1. Rb2N2O3Se2S in Pm: DFT-PBEsol lattice constant a 5.665 angstrom, unit-cell edge length b 6.260 angstrom, length of lattice vector c 6.745 angstrom, crystal density 3.051 g/cc, ⟨dNN⟩ 1.771 angstrom, conventional unit cell angle β 96.06 degrees
2. PdNiSi2 in P21/m: DFT (LDA) DOS within ~0.2 eV of EF 0.347 states/eV per atom
3. Ga4P3N in Cm, +1.2% (010) biaxial strain: DFT-PBE elastic strain energy 2.960 meV atom⁻¹, average in-plane normal stress (+ tensile, − compressive) 2.146 GPa
4. GeSi5 in Pm: HSE06@PBE theoretical lowest direct band-gap energy E_dir 1.216 eV
5. WAs in I41md: DFT-PBEsol enthalpy of formation 0.1 eV/atom
6. Ti4SSe7, nanosheet: DFT-PBE work function Φ 5.4 eV
7. AlCo in P4/nmm: DFT-PBEsol theoretical bandgap energy 0.0 eV; vs lab value: AlCo (Pm-3m): band gap = 0 eV (metallic, no gap)
8. Na5VF9 in Pmc21: PBE+U magnetization M 0.1 Bohr magnetons per atom